Compound & Case & Functional & Static relative permittivity & experiment \\
\hline
wurtzite boron monophosphide & uniaxially strained by -3.6% along [0001] & LDA & 9.4 & unstrained BP (cubic, F-43m): static permittivity = 11 (298 K) \\